monoclinic N2NpRb (C2/m) | r²SCAN | average QTAIM atomic volume of Rb: 24.4 Å3 | average QTAIM atomic volume of Np: 17.7 Å3 | average QTAIM atomic volume of N: 16.2 Å3
orthorhombic Ag5AlSc6 (Cmmm) | r²SCAN | average QTAIM atomic volume of Sc: 12.2 Å3 | average QTAIM atomic volume of Ag: 27.8 Å3 | average QTAIM atomic volume of Al: 26.5 Å3
orthorhombic GePdYb (Imm2) | r²SCAN | average QTAIM atomic volume of Yb: 15.6 Å3 | average QTAIM atomic volume of Pd: 21.9 Å3 | average QTAIM atomic volume of Ge: 20.3 Å3
monoclinic C3Cl7MoOS2 (Pc) | r²SCAN+U+rVV10 | average QTAIM atomic volume of Mo: 12.4 Å3 | average QTAIM atomic volume of C: 9.0 Å3 | average QTAIM atomic volume of O: 18.3 Å3 | average QTAIM atomic volume of S: 22.4 Å3 | average QTAIM atomic volume of Cl: 29.4 Å3